{"compound": "In2Ga3As4Sb", "space_group": "F222", "system": "Zn dopant on an In site (ZnIn), 1-in-6 replacement", "method": "DFT-LDA", "remark": "doubtful: it includes the strain energy of another functional's geometry", "substitution energy [eV]": -0.02}
{"compound": "ZrSn3S5Se3", "space_group": "P3m1", "system": "Te dopant on a S site (TeS) (site 3 of 5), 1-in-15 replacement", "method": "rVV10", "substitution energy [eV]": 1.28}
{"compound": "K2NiF4-type Sr2RuO4", "system": "K dopant on a Sr site (KSr), 1-in-10 replacement", "method": "MACE-MPA-0 (machine-learned potential)", "substitution energy [eV]": 2.65}
{"compound": "Sc4Rh7Ge6", "space_group": "Im-3m", "system": "Al dopant on a Ge site (AlGe), 1-in-12 replacement", "method": "r2SCAN meta-GGA", "substitution energy [eV]": 0.15}
{"compound": "Hf3NiSi3", "space_group": "C2/m", "system": "Ge dopant on a Si site (GeSi) (next to 7 Hf, 1 Ni and 1 Si), 1-in-18 replacement", "method": "PET-OMat-S (machine-learned potential)", "substitution energy [eV]": 0.43}
{"compound": "Sr2ZnAl3", "space_group": "Cm", "system": "La dopant on a Sr site (LaSr) (site 2 of 2), 1-in-8 replacement", "method": "WC", "remark": "doubtful: it includes the strain energy of another functional's geometry", "substitution energy [eV]": -0.44}
{"compound": "Ba2AuGa3Al4", "space_group": "P-4m2", "system": "La dopant on a Ba site (LaBa), 1-in-8 replacement", "method": "SevenNet-0 (machine-learned potential)", "substitution energy [eV]": -0.46}
{"compound": "HfSe3", "space_group": "P21/m", "system": "Pt dopant on a Se site (PtSe) (site 1 of 3), 1-in-24 replacement", "method": "r2SCAN+D3(BJ)", "substitution energy [eV]": 1.28}